First-principles data

| crystal | symmetry | system | measured | functional | remark | result |
|---|---|---|---|---|---|---|
| LaHoSiO4Te | Pbcm | - | - | DD-r2SCANH | 4f levels left out | theoretical band gap 3.4 eV |
| rhombohedral lead(II) zirconate(0001) surface | R$\bar{3}$ | - | - | DFT (r2SCAN) | - | ionization energy 5.1 eV |
| monoclinic LiGeSeS | P2$_{1}$/c | - | - | r2SCAN+D4 | - | volume 23 Å³ per atom |
| PtTi11O24 | Cm | - | - | hybrid DFT (HSE06) | - | theoretical band gap 3.6 eV |
| rhombohedral Tc$_{3}$CoGe$_{4}$ | R3 | - | - | DFT (r2SCAN) | - | volume 14 Å³ per atom |
| monoclinic barium divanadate(010) surface | C2/m | - | - | DFT (r2SCAN) | - | surface energy 0.5 J/m² |
| monoclinic V$_{2}$O$_{3}$(SO$_{4}$)$_{2}$ | C2 | - | - | r2SCAN+rVV10 | - | theoretical band gap 1.6 eV |
| orthorhombic BaHgSe$_{2}$(210) surface | Pca2$_{1}$ | - | - | DFT (r2SCAN) | - | surface energy 0.4 J/m² |
| monoclinic BaSn$_{2}$O$_{5}$ | C2/c | - | - | G0W0 from r2SCAN | - | theoretical band gap by G0W0 3.72 eV |
| triclinic CsSc$_{13}$In$_{12}$Hf$_{5}$Se$_{36}$ | P$\bar{1}$ | - | - | r2SCAN+rVV10 | - | theoretical least direct gap 0.74 eV |
| orthorhombic Hf$_{3}$CO$_{4}$(001) surface | Pnma | - | - | DFT (r2SCAN) | - | surface energy 0.9 J/m² |
| triclinic GdTiSiO$_{5}$ | P$\bar{1}$ | - | - | r2SCAN+U | - | formation energy -3.4 eV per atom |
| monoclinic Ba$_{16}$GdSc$_{15}$O$_{40}$ | Pm | - | - | hybrid DFT (HSE06) | - | theoretical band gap 4.2 eV |
| hexagonal Nb$_{3}$IrAl$_{2}$(11$\bar{2}$1) surface | P6/mmm | - | - | DFT (r2SCAN) | - | surface energy 2.3 J/m² |
| rhombohedral ZrTaC$_{2}$ | R$\bar{3}$m | - | - | DFT (r2SCAN) | - | density 10.26 g/cm³; energy above competing phases -18 meV/atom; cohesive energy 8.09 eV/atom; states at Fermi level 0.27 per eV per atom |
| AgCu2NbSe4 | P-42m | interstitial H | - | r2SCAN, against HSE06's band edges | - | defect's donor level, below the conduction-band bottom 0.99 eV; defect's acceptor level, above the valence-band top 1.20 eV; defect's deepest level, from the nearer band edge 0.99 eV; formation energy of interstitial H⁺ at the valence-band top 1.18 eV |
| Hf2Zr2Hg2C3 | P-3m1 | - | - | DFT (PBEsol) | - | volume 16 Å³ per atom |
| CdSnF6 | P21/c | no spin | - | r2SCAN+rVV10 | - | density 4.83 g/cm³; cohesive energy 3.93 eV/atom |
| orthorhombic V$_{7}$FeB$_{8}$(001) surface | Pmm2 | - | - | DFT (r2SCAN) | - | surface energy 3.2 J/m² |
| tetragonal CaTi$_{3}$SiN$_{2}$(001) surface | P4/nmm | - | - | DFT (r2SCAN) | - | surface energy 0.5 J/m² |
| tetragonal In$_{5}$Ta$_{8}$N$_{10}$ | P4/n | - | - | DFT (r2SCAN) | - | magnetic moment 0.0 μB per atom |
| monoclinic LiNiSn | P2$_{1}$/m | - | - | DFT (r2SCAN) | - | density 6.73 g/cm³; energy above competing phases 32 meV/atom; cohesive energy 3.45 eV/atom; states at Fermi level 0.33 per eV per atom |
| orthorhombic RhAsSe | Pna2$_{1}$ | - | - | hybrid DFT (HSE06) | - | theoretical band gap 1.4 eV |
| hexagonal CoMn$_{3}$MoN$_{5}$ | P6$_{3}$mc | - | - | DFT (r2SCAN) | - | shear modulus 108 GPa; Young's modulus 284 GPa |
| cubic MnFe$_{3}$N$_{4}$ | P$\bar{4}$3m | - | - | DFT (r2SCAN) | - | largest atomic moment 3.14 μB; magnetisation 0.10 T; size of the spin polarisation at Fermi level 62 %; lead of parallel spins over the best other order -241 meV per magnetic atom |
| monoclinic KSbS$_{2}$ | C2/c | - | density 3.26 g/cm³ (monoclinic, X-ray density) | DFT (PBEsol) | - | density 3.26 g/cm³; energy above competing phases -29 meV/atom |
| Cu2Mg7Zn19Te27 | Imm2 | - | - | DFT (r2SCAN) | - | density 5.17 g/cm³; energy above competing phases 27 meV/atom; cohesive energy 2.62 eV/atom |
| monoclinic PbHfO$_{4}$ | P2/c | - | - | DFT (r2SCAN) | - | formation energy -2.4 eV per atom |
| Zn2SiO4 | I-42d | - | - | r2SCAN+rVV10 | - | electrons' distance to the next band at their edge 3.95 eV; holes' least distance to the next band, among the states near their edge 0.03 eV; hole mass in the lightest direction 4.14 mₑ; hole mass in the heaviest direction 8.62 mₑ; distance from the holes' edge to the other spin's 0.00 eV; holes' distance to the next band at their edge 0.15 eV |
| triclinic V$_{4}$Re$_{2}$Si$_{4}$O$_{25}$ | P$\bar{1}$ | - | - | r2SCAN+rVV10 | - | exfoliation energy 19.8 meV/Å² |
| RbSb | P212121 | - | - | r2SCAN+rVV10 | - | magnetic moment 0.0 μB per atom |
| trigonal PtAu$_{2}$ | P$\bar{3}$m1 | - | - | r2SCAN+D4 | - | volume 16 Å³ per atom |